crystal & space group & system & functional & remark & result \\
\hline
trigonal CdZnSe$_2$ & P3m1 & - & PBEsol+D3(BJ) & - & electron effective mass 0.07 m_e \\
hexagonal ZrGe$_2$ & P6$_2$22 & - & PET-OMat-S (machine-learned potential) & - & heat of formation -0.5 eV atom⁻¹ \\
Mg2Si3 & Pnnm & - & DFT (r2SCAN) & doubtful & DOS within ~0.2 eV of E$_F$ 0.432 states/eV per atom \\
monoclinic Cd$_3$Zn$_3$SeTe$_5$ & P2/m & at 3 GPa & PBEsol+D3(BJ) & - & DOS within ~0.4 eV of E$_F$ 0.370 states/eV per atom \\
tetragonal Sc$_4$Ru$_3$Pd & I4/mmm & - & revTPSS & doubtful: it includes the strain energy of another functional's geometry & heat of formation -0.6 eV atom⁻¹ \\
C14H12Ag2F6N4O4 & P-1 & - & DFT (LDA) & doubtful & electron effective mass 4.30 m_e \\
monoclinic Co$_3$PdNi$_4$ & C2/m & +1% biaxial strain in the (100) plane & DFT (r2SCAN) & - & DOS within ~0.2 eV of E$_F$ 0.910 states/eV per atom; spin polarization near the Fermi level -71.41 %; maximum atom-resolved spin moment 1.958 Bohr magnetons \\
tetragonal Cr$_8$Co & I4/mmm & +2.4% uniaxial strain along [100] & MEAM (force field) & - & volume 12 Å³/atom \\
orthorhombic C$_4$H$_4$I$_2$ZnN$_2$ & Imma & at 6 GPa & sX-LDA & - & computed VBM–CBM gap 1.7 eV \\
hexagonal SrNiPdSi & P6$_3$mc & - & hybrid DFT (HSE06) & doubtful: it includes the strain energy of another functional's geometry & heat of formation -0.6 eV atom⁻¹ \\
tetragonal Pd$_2$NiIn & P4/mmm & on the lattice of Pd2AuIn & DFT (PBEsol) & - & DOS within ~0.2 eV of E$_F$ 0.977 states/eV per atom; Fermi-surface average of v$_F$ 2.576 10⁵ m/s; spin polarization near the Fermi level -56.47 %; G$_H$ 40.23 GPa; modulus of elasticity (Hill average) 106.2 GPa; C11 134.5 GPa \\
LiLuNiSi & F-43m & on the lattice of LiScNiSi & SCAN & - & computed VBM–CBM gap 0.9 eV \\
orthorhombic Cd$_3$HgS$_4$ & Amm2 & - & DFT (r2SCAN) & - & strong-absorption edge at α = 10 × 10⁴ cm⁻¹ 2.597 eV; reflectivity at 589 nm 19.75 %; real part of the complex refractive index at 589 nm 2.567; extinction coefficient k at 589 nm 0.268; real part of the complex refractive index at 193 nm 2.162; extinction coefficient k at 193 nm 1.157 \\
Zr3PtS8 & P-3m1 & - & HSE06+D3 & - & volume 22 Å³/atom \\
Cs$_2$SnI$_6$ double perovskite & - & - & optB88-vdW & doubtful: the gap is so narrow that the bands may be crossed or inverted & computed smallest direct gap 0.112 eV \\
Sn7S2Se2Te3 & C2/m & +3% uniaxial strain along [100] & DFT (PBEsol) & - & volume 28 Å³/atom \\
rhombohedral Li$_2$Ni$_3$As & R-3m & - & PET-OMat-S (machine-learned potential) & - & heat of formation -0.3 eV atom⁻¹ \\
Pb2ZnO3 & P-3m1 & - & DFT (PBEsol) & without LO-TO splitting & highest phonon wavenumber at q = 0 (without LO–TO splitting) 404 1/cm \\
monoclinic Sn$_2$Pb$_7$Si & Cm & at 2 GPa & SCAN+rVV10 & - & volume 35 Å³/atom \\
rhombohedral SrCaO$_2$ & R-3m & +2% biaxial strain in the (0001) plane, other dimensions held & DFT (r2SCAN) & - & computed smallest direct gap 4.113 eV \\
trigonal Rh$_7$Ni$_2$ & P-31m & - & MACE-MPA-0 (machine-learned potential) & - & C44 109.4 GPa; ν$_H$ 0.294; polycrystalline P-wave velocity 6.138 km/s; aggregate shear-wave velocity V$_S$ 3.316 km/s; θ$_D$^el 461.4 K \\
tetragonal Ta$_4$CO$_2$N & P4/mmm & - & MACE-MPA-0 (machine-learned potential) & doubtful: it relaxed to a cell whose proportions differ from the given one's by over 8% & volume 11 Å³/atom \\
tetragonal LaAu$_4$Ga$_3$ & P4/mmm & - & WC & doubtful: it includes the strain energy of another functional's geometry & heat of formation -0.5 eV atom⁻¹ \\
orthorhombic Fe$_6$Co$_2$Pt$_3$Ni & Amm2 & - & SevenNet-l3i5 (machine-learned potential) & - & K$_0$ 195 GPa \\